{"compound": "wolframite-type TaGaO₄", "space_group": "P2/c, no. 13", "system": "(0 1 0) surface plane, film thickness 5.6 Å", "method": "DFT (PBEsol)", "remark": "doubtful: the cells may differ in a second way, such as a distortion that only some of them made, so their differences needn't come from the stated change", "surface energy per unit area [J/m2]": 0.7}
{"compound": "RuNb₂", "space_group": "P3̄m1, no. 164", "method": "PET-OMat-S (machine-learned potential)", "remark": "without LO-TO splitting", "highest-frequency Γ mode without LO–TO splitting [1/cm]": 234}
{"compound": "Ag₂MgBa₄", "space_group": "P6₃/mmc, no. 194", "system": "gold incorporated on the silver sublattice (Au_Ag), substituted fraction x = 1/12", "method": "BLYP", "DOS near EF (about ±0.4 eV) [states/eV per atom]": 0.913}
{"compound": "Sn₄TiS₂Se₈", "space_group": "P3m1, no. 156", "system": "chlorine incorporated on the sulfur sublattice (Cl_S) (site 2 of 2), substituted fraction x = 1/6", "method": "DFT (LDA)", "remark": "doubtful: it includes the strain energy of another functional's geometry", "substitution energy [eV]": -0.5}
{"compound": "TiZr₂Mg₂", "space_group": "I4/mmm, no. 139", "system": "(1 1 0) surface plane, film thickness 8.5 Å", "method": "hybrid DFT (HSE06)", "WF [eV]": 3.6}
{"compound": "HoPd2Si2", "space_group": "I4/mmm", "system": "(100) surface, 4.1 Å film", "method": "DFT (PBEsol)", "remark": "doubtful", "DOS near EF (about ±0.2 eV) [states/eV per atom]": 2.124, "spin polarization near the Fermi level [%]": -65.43}
{"compound": "Cu₅HfSc₄", "space_group": "P4/mmm, no. 123", "method": "DFT (PBEsol)", "E_f [eV atom⁻¹]": -0.2}
{"compound": "PdNb₃Ti₄", "space_group": "Pmmm, no. 47", "system": "neutral antisite titanium on the niobium sublattice (Ti_Nb) (8-fold site), 32-atom supercell, elemental reference states", "method": "r2SCAN+SOC", "remark": "doubtful: it includes the strain energy of another functional's geometry", "E_f [eV]": -0.1}
{"compound": "Ru₆Nb₅Ta", "space_group": "Immm, no. 71", "system": "(0 1 0) surface plane, film thickness 10.3 Å", "method": "MACE-MPA-0 (machine-learned potential)", "surface energy per unit area [J/m2]": 2.5}
{"compound": "Bi₃Sn₂Au₄", "space_group": "C2/m, no. 12", "system": "(0 0 1) surface plane, film thickness 8.1 Å", "method": "DFT (PBEsol)", "remark": "doubtful", "DOS near EF (about ±0.2 eV) [states/eV per atom]": 0.421}
{"compound": "Cu3SbS4", "space_group": "Pmn21", "system": "Sn substituting for Cu (site 2 of 2), 1 in 12", "method": "r2SCAN+SOC", "remark": "doubtful: it includes the strain energy of another functional's geometry", "substitution energy [eV]": 0.7}
{"compound": "NiCuCo₈Ti₂", "space_group": "P4̄m2, no. 115", "method": "DFT (r2SCAN)", "remark": "doubtful", "DOS near EF (about ±0.4 eV) [states/eV per atom]": 0.949, "spin polarization near the Fermi level [%]": -56.79, "largest local magnetic moment (spin contribution) [μ_B]": 1.793, "mixing energy relative to TiCo₄Cu and TiCo₄Ni in the F4̄3m structure [meV/atom]": -1.176}
{"compound": "AlGa₃In₂Sb₆", "space_group": "Pm, no. 6", "method": "DFT (r2SCAN)", "lattice parameter along the a axis [Å]": 7.692, "unit-cell parameter b [Å]": 4.437, "lattice parameter c [Å]": 10.88}
{"compound": "GaHg₂CsSe₄", "system": "(001)-oriented film, film thickness ~9 Å, plane indexed on the ordered lattice, Cd replacing the outermost Hg atoms", "method": "HISS", "ionisation energy [eV]": 6.4}
{"compound": "HgNaRb₂F₆", "space_group": "Fm3̄m, no. 225", "system": "silver incorporated on the mercury sublattice (Ag_Hg), substituted fraction x = 1/4", "method": "hybrid DFT (HSE06)", "remark": "doubtful: it includes the strain energy of another functional's geometry", "substitution energy [eV]": 0.2}
{"compound": "SiTe", "space_group": "C2, no. 5", "system": "nanosheet, 3L", "method": "HSEsol", "remark": "doubtful: this k-mesh is coarse for a metal", "ionisation energy [eV]": 4.5}